ωB97M-V/SMD//B3LYP-D4 with 12 explicit outer waters plus a DLPNO-CCSD(T) correction found without them gives the ligand exchange reaction [Rh(H2O)6]³⁺ + CH2N5⁻ → [Rh(CH3N5)(OH)(H2O)4]²⁺ + H2O in water (ligand, in any protonation state: 5-aminotetrazolate) (remark: the same calculation in ωB97M-V/SMD missed its lab check; the method's mean absolute error on like measurements is 2.3 log units) a log₁₀ K_bind (25 °C) of 12.5.

PBEsol predicts that antipolar o-Hf0.5Zr0.5O2 (Pbca) (-1% biaxial strain relative to the polar phase's (101) plane, lowest-energy orientation for this phase, one Hf16Zr16O64 SQS cell) (remark: not checked against measurements) has a ΔE vs. polar Pca21 film of -17.9 meV per formula unit.

r2SCAN+rVV10 gives the reaction O-AlMe2* + H2O → O-AlMe(OH)* + CH4 (co-reactant's ligand exchange; following O-H* + AlMe3 → O-AlMe2* + CH4; the grafted Al is bonded to one O and one OH of the surface) on OH-covered a-HfO2 with 6.7 OH nm⁻² (1.19 nm² surface cell) (remark: one patch of a glass that a learned potential made; other bonds change too) a zero-point vibrational contribution to the energy of reaction, from isolated reactants to isolated products of 0.03 eV.

rev-vdW-DF2 predicts that ZnO(10-10)-supported Fe_4 (clean surface, wurtzite phase) (minimum-energy configuration found, non-reacted with the surface) (remark: the same calculation in r2SCAN+rVV10 missed its lab check; the flat form isn't level) has a binding energy per atom relative to isolated adatoms (positive = bound) of 0.92 eV, an energy per atom relative to the bulk metal of 1.69 eV and a cluster binding energy per atom with respect to atoms in vacuum (> 0 if bound) of 3.34 eV.

optB88-vdW on rev-vdW-DF2 geometries predicts that an ordered monolayer of the silanetriol C11H24O3Si (O-H* + R-Si(OH)3 → O-Si(OH)2R* + H2O, R = undec-10-enyl) on 4H-SiC(0001):OH, with a 1:1 ratio of OH to top-layer Si atoms (remark: this kind of calculation missed its lab check; on the hexagonally stacked one of this polytype's two terraces; the silanes aren't cross-linked) has a most stable coverage by energy per molecule (among 3.49, 4.07 and 4.88) of 4.07 molecules/nm².

ωB97M-V//ωB97X-D3(BJ) gives the product complex of the gas-phase abstraction Ti(CH3CH(CH3)O)4 + OH → Ti(CH3CH(CH2)O)(CH3CH(CH3)O)3 + H2O (spin doublet) (remark: not checked against measurements) an enthalpy relative to the separated reactants at 298 K of -87.0 kJ mol⁻¹.

PBEsol gives Cu substituting for Co at the coincidence interface of Si-terminated CoSi2(111) with N-terminated wurtzite AlN(000-1) (areal solute density 1/1.10 nm⁻², commensurate 9:13 surface cells, θ = 13.9°, ε(AlN) = 0.7%, 0.7%) (remark: the same calculation in r2SCAN missed its lab check; an idealized interface, with no sites tried inside the AlN; the conductor would break within itself first) a Rice-Wang change in cleavage work per impurity atom (negative when embrittling), impurity left on the CoSi2 side of the cleaved interface of -0.23 eV.

RPBE on rescaled r2SCAN geometries predicts that an extra H atom in amorphous Ru70Ta30 (in one cell, at the most stable site, with nearby atoms Ru 1.84, Ru 1.85, Ru 2.02, Ta 2.31, Ta 2.48 Å away, without zero-point energy) (remark: the same calculation in r2SCAN missed its lab check on diffusion barriers; a learned potential made the glass) has an E_sol (most stable site, per atom, vs. H2 gas) of -0.05 eV.

r2SCAN gives amorphous Ru80P20 with one Ru atom replaced by Sb (sample mean, one value per site) (remark: a learned potential made the glass) a Bader charge on the Sb atom of 0.49 e, an atoms-in-molecules (AIM) volume of Sb of 16.1 Å3, a local magnetic moment of Sb of 0 μ_B and a dNN of Sb of 2.58 angstrom.

PBEsol ΔSCF on HSE06 geometries predicts that an O atom (bonded to 2 Si at 1.60 to 1.62 Å with an angle of 116°; 2.6 Å from the defect's centre; 4.1 Å into the amorphous Si2N2O from the other interface) at a Si dangling bond (backed by two N and one O) with added OH (charge 0; 3.9 Å into the amorphous Si2N2O from the interface) in a stack of Si2N2O/Si(001) interface (remark: atoms' shifts narrowly missed their lab check; one small model of the interface) has an O 1s XPS peak shift toward higher binding energy from the average position inside the amorphous Si2N2O before the defect is introduced of 0.73 eV, an initial-state (IS) core-level shift ΔEIS of O 1s, with the mean binding energy inside the defect-free amorphous Si2N2O taken as zero of 0.61 eV and a final-state contribution to the O 1s core-level shift relative to the mean line inside defect-free amorphous Si2N2O of 0.12 eV.

optB88-vdW//rev-vdW-DF2 gives Al(N(CH3)2)(iPr-amd) adsorbed on Al-terminated Ni2Al3(10-11) (iPr-amd: N,N'-diisopropylacetamidinate) (remark: the same calculation in rev-vdW-DF2 missed its lab check) a formation energy referenced to solid Al and gas-phase CH4, NH3 and H2 of 4.69 eV.

transition-state theory on r2SCAN+rVV10 gives the reaction Ge-O + CH3OH → Ge-OCH3 + H-O of one molecule with one Ge-O bond in vitreous GeO2 (single typical site: bond length 1.76 Å, Ge under attack with 4 O neighbors, departing O with 2 Ge neighbors and a bond angle of 116°) (remark: not checked against measurements; a learned potential made the glass; may be several orders of magnitude too high; the highest of 2 saddles; a higher saddle may lie on the way; no tunnelling or back reaction) a base-10 logarithm of the unimolecular rate constant in s⁻¹ for reaction of the pre-reactive complex at 25 °C of 0.0 and a common logarithm of the rate per bond in s⁻¹ at sorption equilibrium with 1 bar of gas at 25 °C of -9.7.

RPBE//rev-vdW-DF2 gives SiH3SiH2 adsorbed on Si-terminated CoSi2(111) precovered with 2.7 (Cp) per nm² (surface cell area 1.49 nm²) (remark: the same calculation in rev-vdW-DF2 missed its lab check on clean surfaces; the layer rearranges into a higher form than its reference, and a lower one may exist; the search may have missed a lower arrangement of the layer) a ΔE_form (ref. SiH4(g) and H2(g)) of 0.20 eV.

HSE06 ΔSCF on r2SCAN geometries predicts that an O atom (neighbours Zn at 1.89 Å (which has 4 O), Zn at 2.01 Å (4 O), Zn at 2.02 Å (4 O), In at 2.31 Å (5 O); 3.3 Å from the defect) at an O vacancy (charge +2; the missing O was bonded to 2 In and 2 Zn; nearest metals In at 2.1 Å, Zn at 2.4 Å, In at 2.5 Å, Zn at 2.7 Å and Zn at 2.9 Å) in a-InGaZnO (In:Ga:Zn = 5:1:3) (remark: not checked against measurements; a learned potential made the glass; includes a lasting rearrangement of the glass; without the cell's charged background, about 0.2 eV higher per unit of positive charge) has an O 1s core-level shift (CLS) from the mean O binding energy in the pristine film of -0.28 eV.

r2SCAN gives a Zn atom (bonded to 4 O at 1.92 to 2.03 Å) in a-InGaZnO (In:Ga:Zn = 1:2:1) (pristine, quenched model 8) (remark: such values missed their lab check; a learned potential made the glass; the sign means little, as η is near 1) a QCC C_Q for Zn-67 of -17.2 MHz and a ηQ of 0.94.

HSE06-D3(BJ)//r2SCAN+rVV10 predicts that the etch step (*N)2(*NH)SiH + HF(g) → (*N)2(*NH)SiF + H2(g) (HF replacing H) on β-Si3N4 (0001) slab, Si-H coverage 6.0 nm⁻² and NH coverage 6.0 nm⁻² (1.50 nm² surface cell) has a lowest unoccupied orbital energy ε_LUMO of the slab relative to E_vac (post-step, any volatile product removed) of -0.93 eV.

LAK with a full core hole on r2SCAN geometries gives an O atom (neighbours In at 2.04 Å (which has 4 O), In at 2.13 Å (5 O), In at 2.18 Å (6 O)) in amorphous In-Ga-Zn oxide (In:Ga:Zn = 2:1:3) (defect-free, quenched sample 3, 1 eV broadening, energy scale calibrated to ZnO's measured peak) (remark: not checked against measurements; a learned potential made the glass) a X-ray absorption cross-section σ at O K-edge peak 1 of 3 of 0.66 Mb, an O K-edge XANES peak height (absolute cross section, 2nd of 3 peaks) of 0.76 Mb and an oxygen K-edge X-ray absorption cross section at peak 3 of 3 of 0.81 Mb.

HSE06 gives Si• with Ge, O and Si back bonds near the interface of HfO2/SiO2 on Si0.5Ge0.5(001) coherently strained to Si (0.4 Å into the Si0.5Ge0.5 from interface 4, the lower (001) face of Si0.5Ge0.5 against SiO2, total charge 0, reaction: Si-H + H′2 → Si-H′ + HH′) (remark: one path at one site in one model; the products have a lower arrangement; this method missed its lab check) an energy of the final state with respect to the neutral passivated site alone and a free H2 molecule of 0.51 eV.

collision-limit rate theory on PBE0-D3(BJ)//ωB97X-D3(BJ) gives the abstraction Al(C2H5)3(g) + Br(g) → Al(CH3CH)(C2H5)2(g) + HBr(g) (remark: no saddle was found, and the real rate may be far lower; the pair may be trapped as a complex) a decadic logarithm of an upper limit on the reaction rate constant in cm³ per molecule per second at 100 °C in the high-pressure limit of -10.0, a decadic logarithm of an upper limit on the reaction rate constant in cm³ per molecule per second at 200 °C in the high-pressure limit of -9.7, a decadic logarithm of an upper limit on the reaction rate constant in cm³ per molecule per second at 300 °C in the high-pressure limit of -9.5 and a decadic logarithm of an upper limit on the reaction rate constant in cm³ per molecule per second at 400 °C in the high-pressure limit of -9.4.

HISS predicts that interstitial O near the interface of Al2SiO5 on GaN(0001) (1.3 Å into the GaN from interface 2, the N face, (000-1), of GaN against Al2SiO5, bonded to 4 Ga at charge +2, bonded to 3 Ga at charge -2) (remark: one site in one model; shallow levels aren't counted; includes a wider rearrangement of the stack; the defect moves or rebonds away from this site; its depth differs with its charge) has a charge state with minimum formation energy at the GaN VBM of 2 e and a stable defect charge state at EF = EC of GaN of -2 e.

r2SCAN gives a Ga atom (bonded to 4 O; 3.96 Å from the defect) at an O vacancy (charge 0; the missing O was bonded to 3 Ga; nearest metals Ga at 1.9 Å, Ga at 2.2 Å, Ga at 2.4 Å, Ga at 2.6 Å and Ga at 3.9 Å) in indium gallium oxide (amorphous, 1 In per 5 Ga) (remark: such values missed their lab check; a learned potential made the glass) a gallium-71 quadrupolar coupling C_Q of 32.4 MHz and a ηQ of 0.13.

LAK on r2SCAN geometries gives an O atom (bonded to 1 In, 1 Ga and 1 Zn; 3.25 Å from the defect) at an O vacancy (charge 0; the missing O was bonded to 3 In and 1 Ga; nearest metals In at 1.9 Å, In at 2.1 Å, In at 2.3 Å, Ga at 2.9 Å and Zn at 3.3 Å) in a-InGaZnO (In:Ga:Zn = 3:1:2) (remark: such values missed their lab check; a learned potential made the glass) an oxygen-17 quadrupolar coupling C_Q of 4.45 MHz.

PBEsol (partly with r2SCAN force constants) + T-matrix and Boltzmann transport predicts that K on In's site in ZnInGaO4 (R3m) (ordered model, charge -2, no free-carrier scattering, 1e20 defects/cm³) (remark: the same calculation in r2SCAN missed its lab check on dopants that give free carriers; the real, disordered material conducts heat much less well) has an average mass-only phonon-defect scattering rate at 0.5 THz of 0.0074 ns⁻¹, an average mass-only phonon-defect scattering rate at 1 THz of 0.11 ns⁻¹, an average mass-only phonon-defect scattering rate at 1.5 THz of 0.55 ns⁻¹, an average mass-only phonon-defect scattering rate at 2 THz of 1.2 ns⁻¹, an average mass-only phonon-defect scattering rate at 3 THz of 10 ns⁻¹ and an average mass-only phonon-defect scattering rate at 4 THz of 21 ns⁻¹.

r2SCAN+rVV10 gives the reaction Mg-O + NH3 → Mg-NH2 + H-O of one molecule with one Mg-O bond in vitreous MgSiO3 (at one 1.97 Å bond picked for a low transition state, with the attacked Mg bonded to 4 O, and the leaving O to 1 Si and 2 Mg at angles of 91° and 141° to the bond, at the transition state) (remark: a learned potential made the glass; other bonds change too; the attacked bond doesn't fully break) an atoms-in-molecules (AIM) charge on the Mg undergoing attack of 1.68 e, an atoms-in-molecules (AIM) net charge of the leaving oxygen of -1.43 e, a Bader charge of the nitrogen from the molecule of -1.59 e and a QTAIM charge of the transferred H atom of 0.57 e.